Computed values

cubic NaBaSrO6I (F-43m, #216) by DFT-LDA => cell volume per atom 13.6 Å³ per atom
tetragonal HfPdCuGe2 (I-4m2, #119) by GGA-PBEsol => cell volume per atom 15.7 Å³ per atom
orthorhombic GaB3N2As2 (Imm2, #44) by r2SCAN+D3(BJ) => cell volume per atom 15.5 Å³ per atom
cubic Ta3Ni (Pm-3n, #223) by HSE06 hybrid DFT => cell volume per atom 16.3 Å³ per atom